At the DFT (PBEsol) level, In2GaAl2P5 [R3m] shows an E_form of -0.37 eV/atom.